DFT results

BaMg3Au2 in P6/mmm; r2SCAN; L*: 89; color coordinate a*: 0.00; colour coordinate b*: 5; colour coordinate C* (CIELAB): 5
MoNb₂Rh₉ in P4/mmm; r2SCAN; mean net atomic charge of Nb from Bader analysis: 1.50 e; mean net atomic charge of Mo from Bader analysis: 1.04 e; mean net atomic charge of Rh from Bader analysis: -0.45 e
La6NiZn5 in Immm; r2SCAN; ρλ product along the least favorable axis: 24.5 ×10⁻¹⁶ Ω m²
ulexite (NaCaB₅O₆(OH)₆·5H₂O); r2SCAN+rVV10; single-crystal elastic constant C44: 19.3 GPa; single-crystal elastic constant C55: 14.5 GPa; single-crystal elastic constant C66: 13.7 GPa; single-crystal elastic constant C14: 1.0 GPa; single-crystal elastic constant C15: 0.8 GPa; single-crystal elastic constant C16: 2.9 GPa